With rev-vdW-DF2 on r2SCAN+rVV10 geometries, we obtain for the reaction Si-O + HF → Si-F + H-O of one molecule with one Si-O bond in borosilicate glass with four B to 15 Si (modelled as Si30B8O72) (at one 1.62 Å bond picked for a low transition state, with the attacked Si bonded to 4 O, and the leaving O to 2 Si at an angle of 130° to the bond) (remark: barely checked against measurements; the glass is a bond-switching model; probably about 0.2 eV too low, to judge by coupled cluster on molecules; the attacked bond doesn't fully break) a transition-state energy (relative to the free gas and the empty glass) of 0.65 eV and an activation barrier (from the molecule's lowest state beside the bond) of 1.04 eV.

Calculations on the reaction O-H* + HfCl4 → O-HfCl3* + HCl at a full inhibitor layer of dichlorodimethylsilane (bound by SiMe2Cl2 + H* → SiC2H6Cl* + HCl; 2.8 per nm²), less one molecule per cell, on amorphous SiO2 film surface with an areal OH density of 4.1/nm² (surface cell area 1.45 nm²) with rev-vdW-DF2//r2SCAN+rVV10 (remark: not checked against measurements; one patch of a glass that a learned potential made; the slab has a lower form) yield a transition-state energy (relative to the separated reactants) of -0.02 eV, an activation barrier (from the adsorbed state) of 0.65 eV, a shift of the transition-state energy by the inhibitor (inhibited less uninhibited surface, each at its best site) of 0.44 eV, a reaction energy (from the separated reactants to the adsorbed products) of -0.17 eV and a reaction energy (from the separated reactants to the separated products) of -0.11 eV.

Calculations on the reaction Si-C + H2O → Si-OH + H-C of one molecule with one Si-C bond in hydrogenated a-SiC containing 42 atom % H (Si40C44H60 supercell) (one representative site: d(Si–C) = 1.86 Å, attacked Si neighbors 1 H + 3 C, leaving C neighbors 4 Si, ∠Si–C–Si = 95°, 104°, 109° from this bond) with PBE0-D3(BJ) on r2SCAN+rVV10 geometries (remark: barely checked against measurements; the glass is a bond-switching model; probably about 0.2 eV too low, to judge by coupled cluster on molecules) yield a transition-state energy (relative to the free gas and the empty glass) of 2.46 eV and an activation barrier (from the molecule's lowest state beside the bond) of 2.67 eV.

Calculations on the reaction O-H* + MoO2Cl2 → O-MoO2Cl* + HCl at a full inhibitor layer of aniline (bound by aniline + OH* → C6H6N* + H2O; 2.7 per nm²), less one molecule per cell, on amorphous TiO2 with 4.1 OH per nm² (1.46 nm² cell) with rev-vdW-DF2//r2SCAN+rVV10 (remark: not checked against measurements; one patch of a glass that a learned potential made) yield a transition-state energy (relative to the separated reactants) of -0.27 eV, an activation barrier (from the adsorbed state) of 0.93 eV, a shift of the transition-state energy by the inhibitor (inhibited less uninhibited surface, each at its best site) of 0.35 eV, a reaction energy (from the separated reactants to the adsorbed products) of -0.82 eV and a reaction energy (from the separated reactants to the separated products) of -0.37 eV.

Calculations on the reaction Ru(dmpd)2 → C14H21Ru* + H* (by C-H scission; Ru(dmpd)2 = bis(2,4-dimethylpentadienyl)ruthenium) at a full inhibitor layer of aniline (bound by aniline → C6H6N* + ½ H2; 1.9 per nm²) on clean ruthenium (0001) surface (surface cell area 1.57 nm²) with rev-vdW-DF2//r2SCAN+rVV10 (remark: not checked against measurements) yield a transition-state energy (relative to the separated reactants) of 0.33 eV, an activation barrier (from the adsorbed state) of 1.24 eV, a shift of the transition-state energy by the inhibitor (inhibited less uninhibited surface, each at its best site) of 3.29 eV and a reaction energy (from the separated reactants to the adsorbed products) of -0.53 eV.

With optB88-vdW//r2SCAN+rVV10, we obtain for the reaction RuO4 → RuO4* (in which the surface's Si-N bond parts) at a full inhibitor layer of CF3COOH (bound by CF3COOH + NH2* → C2O2F3* + NH3; 3.4 per nm²) on amorphous Si3N4 surface with 4.3 NH2 nm⁻² and 4.3 NH nm⁻² (surface cell area 1.16 nm²) (remark: not checked against measurements; from a constrained structure, not a true saddle; its edge-sharing tetrahedra may be unusually reactive; one patch of a glass that a learned potential made; the slab has a lower form) a transition-state energy (relative to the separated reactants) of 3.02 eV, an activation barrier (from the adsorbed state) of 3.65 eV and a shift of the transition-state energy by the inhibitor (inhibited less uninhibited surface, each at its best site) of 2.83 eV.

With r2SCAN+rVV10, we obtain for the reaction [C4H9O3P]H* + HfCl4 → [C4H9O3P]HfCl3* + HCl at a full inhibitor layer of butylphosphonic acid (bound by BuPO3H2 + OH* → PC4H10O3* + H2O; 4.7 per nm²), less one molecule per cell, on amorphous Ta2O5 with 4.7 OH per nm² (1.27 nm² cell) (remark: not checked against measurements; from a constrained structure, not a true saddle; one patch of a glass that a learned potential made; the products lie above the transition state; the reference layer relaxed to a lower form; the slab has a lower form) a transition-state energy (relative to the separated reactants) of -1.09 eV.

With optB88-vdW//r2SCAN+rVV10, we obtain for the reaction [C2H3O2]* + Ru(tmm)(CO)3 → [C2H3O2]Ru(tmm)(CO)2* + CO (Ru(tmm)(CO)3 = tricarbonyl(trimethylenemethane)ruthenium) at a full inhibitor layer of acetic acid (bound by AcOH + OH* → C2H3O2* + H2O; 5.6 per nm²), less one molecule per cell, on Cu2O(100) with 5.6 bridging OH per nm² (a model of copper's native oxide) (1.43 nm² cell) (remark: not checked against measurements; an unconfirmed saddle) a transition-state energy (relative to the separated reactants) of 1.24 eV and an activation barrier (from the adsorbed state) of 2.10 eV.

With optB88-vdW//r2SCAN+rVV10, we obtain for the reaction Ru(EtCp)2 → C14H17Ru* + H* (by C-H scission; Ru(EtCp)2 = bis(ethylcyclopentadienyl)ruthenium) at a full inhibitor layer of bis(dimethylamino)dimethylsilane (bound by SiMe2(NMe2)2 → SiC6H17N2* + ½ H2; 0.7 per nm²) on clean cobalt (0001) surface (surface cell area 1.47 nm²) (remark: not checked against measurements; the inhibitors move aside, over an unknown barrier) a transition-state energy (relative to the separated reactants) of -0.76 eV and a shift of the transition-state energy by the inhibitor (inhibited less uninhibited surface, each at its best site) of -0.31 eV.

With rev-vdW-DF2//r2SCAN+rVV10, we obtain for the reaction [C4H9S]* + AlMe3 → Me* + [C4H9S]AlMe2 (AlMe3 = trimethylaluminium) at a full inhibitor layer of butanethiol (bound by BuSH → C4H9S* + ½ H2; 6.1 per nm²) on clean copper (111) surface (surface cell area 1.48 nm²) (remark: not checked against measurements; a higher saddle may lie on the way; from a constrained structure, not a true saddle) a transition-state energy (relative to the separated reactants) of 2.60 eV and an activation barrier (from the adsorbed state) of 2.91 eV.

With r2SCAN+rVV10, we obtain for the reaction Si-O + H2O → Si-OH + H-O of one molecule with one Si-O bond in Si27C18O45H54 model of organosilicate glass (SiCOH) with a methyl-to-silicon ratio of 2:3 (local geometry of one 1.64 Å bond selected for low product-state energy: target Si linked to 3 O and 1 C, outgoing O to 2 Si with a bridging angle of 140°) (remark: barely checked against measurements; the glass is a bond-switching model; probably about 0.2 eV too low, to judge by coupled cluster on molecules) a transition-state energy (relative to the free gas and the empty glass) of 1.28 eV and an activation barrier (from the molecule's lowest state beside the bond) of 1.68 eV.

With optB88-vdW//r2SCAN+rVV10, we obtain for the reaction HfCp2Me2 → Hf(C5H5)2Me* + Me* (HfCp2Me2 = bis(cyclopentadienyl)dimethylhafnium) at a full inhibitor layer of ethanol (bound by EtOH → C2H5O* + ½ H2; 6.7 per nm²) on bare W(110) (1.48 nm² cell) (remark: not checked against measurements; its electronic state is in doubt; the inhibitors move aside, over an unknown barrier) a transition-state energy (relative to the separated reactants) of 2.98 eV, an activation barrier (from the adsorbed state) of 3.75 eV and a shift of the transition-state energy by the inhibitor (inhibited less uninhibited surface, each at its best site) of 4.53 eV.

Calculations on the reaction O-H* + Ru(tmm)(CO)3 → O-Ru(CO)3(tmm·H)* (Ru(tmm)(CO)3 = tricarbonyl(trimethylenemethane)ruthenium) at a full inhibitor layer of acetic acid (bound by AcOH + OH* → C2H3O2* + H2O; 5.4 per nm²), less one molecule per cell, on amorphous Al2O3 film surface with an areal OH density of 7.2/nm² (surface cell area 1.11 nm²) with ωB97M-V//r2SCAN+rVV10 (remark: not checked against measurements; one patch of a glass that a learned potential made; the reference layer relaxed to a lower form; the slab has a lower form) yield a transition-state energy (relative to the separated reactants) of 1.18 eV, an activation barrier (from the adsorbed state) of 1.82 eV, a shift of the transition-state energy by the inhibitor (inhibited less uninhibited surface, each at its best site) of 0.53 eV and a reaction energy (from the separated reactants to the adsorbed products) of 0.56 eV.

Calculations on the reaction [C4H9O3P]H* + Ru(EtCp)2 → [C4H9O3P]Ru(EtCp)* + EtCpH (Ru(EtCp)2 = bis(ethylcyclopentadienyl)ruthenium) at a full inhibitor layer of butylphosphonic acid (bound by BuPO3H2 → PC4H10O3* + ½ H2; 5.6 per nm²) on bare TiN(100) surface (surface cell area 1.78 nm²) with r2SCAN+rVV10 (remark: not checked against measurements; from a constrained structure, not a true saddle) yield a transition-state energy (relative to the separated reactants) of 8.85 eV.

With ωB97M-V//r2SCAN+rVV10, we obtain for the reaction O-H* + Hf(NMe2)4 → O-Hf(NMe2)3* + HNMe2 (Hf(NMe2)4 = tetrakis(dimethylamido)hafnium) at a full inhibitor layer of bis(dimethylamino)dimethylsilane (bound by SiMe2(NMe2)2 + H* → SiC4H12N* + C2H7N; 1.7 per nm²), less one molecule per cell, on amorphous HfO2 film surface with an areal OH density of 6.7/nm² (surface cell area 1.19 nm²) (remark: not checked against measurements; one patch of a glass that a learned potential made; other bonds change too) a transition-state energy (relative to the separated reactants) of -1.65 eV, a shift of the transition-state energy by the inhibitor (inhibited less uninhibited surface, each at its best site) of 0.48 eV, a reaction energy (from the separated reactants to the adsorbed products) of -2.16 eV and a reaction energy (from the separated reactants to the separated products) of -2.04 eV.

With rev-vdW-DF2//r2SCAN+rVV10, we obtain for the reaction HfCp2Cl2 → Hf(C5H5)2Cl* + Cl* (HfCp2Cl2 = dichlorobis(cyclopentadienyl)hafnium) on hydroxylated monoclinic ZrO2(-111), with 4.5 bridging OH per nm² (1.33 nm² cell) (remark: r2SCAN+rVV10 missed its lab check on barriers) a transition-state energy (relative to the separated reactants) of -1.16 eV.

Calculations on the reaction HfCp2Me2 → Hf(C5H5)2Me* + Me* (HfCp2Me2 = bis(cyclopentadienyl)dimethylhafnium) on clean platinum (111) surface (surface cell area 1.07 nm²) with rev-vdW-DF2//r2SCAN+rVV10 (remark: r2SCAN+rVV10 missed its lab check on barriers; a lower path may exist; its electronic state is in doubt) yield a transition-state energy (relative to the separated reactants) of -1.39 eV.

Calculations on the reaction Si-H + NH3 → Si-NH2 + H2 of one molecule with one Si-H bond in a-SiN:H ([H] = 20 at.%, cell composition Si44N62H26) (attack at a single representative 1.48 Å bond, on a four-coordinate Si with H at 1.48 Å and N at 1.73, 1.74 and 1.81 Å, departing H bound to 1 Si) with PBE0-D3(BJ) on r2SCAN+rVV10 geometries (remark: barely checked against measurements; the glass is a bond-switching model; probably about 0.2 eV too low, to judge by coupled cluster on molecules; includes a lasting rearrangement of the glass) yield a transition-state energy (relative to the free gas and the empty glass) of 1.70 eV.

Calculations on the reaction Mo-[C5H13O2Si]* + MoO2Cl2 → Mo-MoOCl2(O[C5H13O2Si])* at a full inhibitor layer of trimethoxy(propyl)silane (bound by Si(nPr)(OMe)3 → SiC5H13O2* + CH2O* + ½ H2; 2.0 per nm²) on clean molybdenum (110) surface (surface cell area 1.54 nm²) with optB88-vdW//r2SCAN+rVV10 (remark: not checked against measurements; the top may be a constrained point on the way into the layer) yield a transition-state energy (relative to the separated reactants) of -0.74 eV.

Calculations on the reaction Si-H + H2O → Si-OH + H2 of one molecule with one Si-H bond in hydrogenated amorphous silicon, with 10% H (modelled as H12Si108) (at one 1.49 Å bond picked as typical, with the attacked Si bonded to H at 1.49, H at 1.49, Si at 2.34 and Si at 2.36 Å, and the leaving H to 1 Si) with r2SCAN on r2SCAN+rVV10 geometries (remark: barely checked against measurements; a learned potential made the glass; some cells of the glass have a lower form; probably about 0.2 eV too low, to judge by coupled cluster on molecules) yield a transition-state energy (relative to the free gas and the empty glass) of 1.67 eV.

With rev-vdW-DF2 on r2SCAN+rVV10 geometries, we obtain for the reaction Si-O + H2O → Si-OH + H-O of one molecule with one Si-O bond in amorphous Si4O5N2 (at one 1.62 Å bond picked as typical, with the attacked Si bonded to 4 O, and the leaving O to 2 Si at an angle of 128° to the bond) (remark: barely checked against measurements; a learned potential made the glass; probably about 0.2 eV too low, to judge by coupled cluster on molecules; the highest of 2 saddles) a transition-state energy (relative to the free gas and the empty glass) of 1.66 eV and an activation barrier (from the molecule's lowest state beside the bond) of 2.03 eV.

Calculations on the reaction Si-O + HF → Si-F + H-O of one molecule with one Si-O bond in phosphosilicate glass (PSG) with P:Si = 1:8 (Si32P4O74 model) (one bond chosen as representative, 1.6 Å long, coordination 4 O at the attacked Si and 2 Si at the leaving O, angle at that O 156°) with r2SCAN on r2SCAN+rVV10 geometries (remark: barely checked against measurements; the glass is a bond-switching model; probably about 0.2 eV too low, to judge by coupled cluster on molecules) yield a transition-state energy (relative to the free gas and the empty glass) of 1.34 eV and an activation barrier (from the molecule's lowest state beside the bond) of 1.72 eV.

With rev-vdW-DF2 on r2SCAN+rVV10 geometries, we obtain for the reaction In-O + H2O → In-OH + H-O of one molecule with one In-O bond in In2O3 (amorphous) (one typical reaction site, bond length 2.23 Å, first shell of the attacked In: 6 O, of the leaving O: 4 In at 101°, 103° and 114° to the bond) (remark: barely checked against measurements; a learned potential made the glass; other bonds change too; probably about 0.2 eV too low, to judge by coupled cluster on molecules; the search is unsure in glasses with a metal; includes a lasting rearrangement of the glass) a transition-state energy (relative to the free gas and the empty glass) of 1.74 eV.

With r2SCAN+rVV10, we obtain for the reaction Si-H + H2S → Si-SH + H2 of one molecule with one Si-H bond in hydrogenated amorphous silicon carbonitride (a-SiCN:H, 39 at.% H, Si36N22C28H54 cell) (Si–H 1.5 Å, one bond taken as typical, target Si bearing 1 H, 1 N and 2 C, outgoing H linked to 1 Si) (remark: barely checked against measurements; the glass is a bond-switching model; probably about 0.2 eV too low, to judge by coupled cluster on molecules) a transition-state energy (relative to the free gas and the empty glass) of 1.69 eV and an activation barrier (from the molecule's lowest state beside the bond) of 2.16 eV.